First-principles data

CaN2Sn (#122) by r²SCAN (remark: elastically unstable) → C11 242 GPa, C12 68.5 GPa, C13 84.2 GPa, C33 71.4 GPa, C44 63.6 GPa, C66 -3.9 GPa
CaIn2F8 (C2/m) by r²SCAN → C46 7.8 GPa
Co2MgY2 (#15) by r²SCAN → C46 0.7 GPa
CaNi5P2 (#71) by r²SCAN → C44 44.1 GPa, C55 89.7 GPa, C66 80.9 GPa